{"compound": "elementary step CH2CH* + O* → CH2C* + OH* on Mo(321)", "method": "rev-vdW-DF2", "length of the breaking C-H bond in the transition state [Å]": 1.54, "hydrogen-oxygen distance in the activated complex (bond being formed) [Å]": 1.25, "magnitude of the imaginary vibrational wavenumber at the saddle point, slab kept rigid [cm-1]": 1494, "q_Bader(ads) at the TS [e]": -1.98, "ZPE correction to the forward barrier [eV]": -0.11}
{"compound": "reaction Ru(tmm)(CO)3* + O* → Ru(CH2C(CH)CH2)(CO)3* + OH* on Ru(0001) precovered with 10.1 O per nm²", "system": "1.59 nm² cell, tmm: trimethylenemethane", "method": "rev-vdW-DF2", "length of the breaking C-H bond in the transition state [Å]": 1.48, "hydrogen-oxygen distance in the activated complex (bond being formed) [Å]": 1.14, "magnitude of the imaginary vibrational wavenumber at the saddle point, slab kept rigid [cm-1]": 1026, "q_Bader(ads) at the TS [e]": -0.72, "ZPE correction to the forward barrier [eV]": -0.16}
{"compound": "the reaction CH3CHCH* → CH3CCH* + H* on Si-terminated TaSi2(10-12)", "method": "rev-vdW-DF2", "length of the breaking C-H bond in the transition state [Å]": 1.43, "magnitude of the imaginary vibrational wavenumber at the saddle point, slab kept rigid [cm-1]": 616, "q_Bader(ads) at the TS [e]": -1.72, "ZPE correction to the forward barrier [eV]": -0.15}
{"compound": "dissociation of adsorbed cyclo[CCH(O)CH2CH2CCHCH2CH2] into cyclo[CCH(O)CH2CH2CCHCH2CH]* and H* on Rh(211)", "method": "rev-vdW-DF2", "length of the breaking C-H bond in the transition state [Å]": 1.52, "magnitude of the imaginary vibrational wavenumber at the saddle point, slab kept rigid [cm-1]": 833, "q_Bader(ads) at the TS [e]": -0.80, "ZPE correction to the forward barrier [eV]": -0.13}
{"compound": "reaction Ir(Cp)* + O* → Ir(cyclo[CCHCHCHCH])* + OH* on Ir(211)", "method": "rev-vdW-DF2", "length of the breaking C-H bond in the transition state [Å]": 1.42, "hydrogen-oxygen distance in the activated complex (bond being formed) [Å]": 1.18, "magnitude of the imaginary vibrational wavenumber at the saddle point, slab kept rigid [cm-1]": 1220, "q_Bader(ads) at the TS [e]": -0.47, "ZPE correction to the forward barrier [eV]": -0.11}
{"compound": "elementary step CH3* + O* → CH2* + OH* on Co(0001)", "method": "rev-vdW-DF2", "length of the breaking C-H bond in the transition state [Å]": 1.48, "hydrogen-oxygen distance in the activated complex (bond being formed) [Å]": 1.24, "magnitude of the imaginary vibrational wavenumber at the saddle point, slab kept rigid [cm-1]": 1541, "q_Bader(ads) at the TS [e]": -1.16, "ZPE correction to the forward barrier [eV]": -0.14}
{"compound": "bond scission in adsorbed HCO yielding CO* + H* on the Ni/Si termination of NiSi(010) (Miller indices for b < a < c)", "method": "rev-vdW-DF2", "length of the breaking C-H bond in the transition state [Å]": 2.00, "magnitude of the imaginary vibrational wavenumber at the saddle point, slab kept rigid [cm-1]": 252, "q_Bader(ads) at the TS [e]": -1.70, "ZPE correction to the forward barrier [eV]": -0.15}
{"compound": "cleavage of hydrogen from surface-bound Ti(CH3)2, with Ti(CH2)(CH3) and H both staying adsorbed, on C54-TiSi2(111) terminated by silicon", "method": "rev-vdW-DF2", "length of the breaking C-H bond in the transition state [Å]": 1.77, "magnitude of the imaginary vibrational wavenumber at the saddle point, slab kept rigid [cm-1]": 687, "q_Bader(ads) at the TS [e]": -0.85, "ZPE correction to the forward barrier [eV]": -0.14}